compound, space group, theory, formation energy [eV/atom]
Zr4SiGe7, Cm, r2SCAN+SOC, -0.6
KTiF5, Immm, SevenNet-0 (machine-learned potential), -3.3